DFT results

the CoAl(110)/w-ZnO(0001)/CoAl(110) heterostructure under short-circuit boundary conditions (8 cation planes thick, CsCl-type CoAl strained to fit the film, single domain, at the interface that the polarization points away from) was studied in r2SCAN+rVV10 (remark: not checked against measurements; an interface reacted), where its number of contacts from film Zn to electrode Co, normalized by interface area equals 11.1 per nm², its shortest distance from a film zinc atom to an electrode cobalt atom equals 2.51 Å, its mean interfacial bond length between film Zn and electrode Co equals 2.62 Å, its number of contacts from film Zn to electrode Al, normalized by interface area equals 11.1 per nm², its shortest distance from a film zinc atom to an electrode aluminum atom equals 2.71 Å and its mean interfacial bond length between film Zn and electrode Al equals 2.80 Å.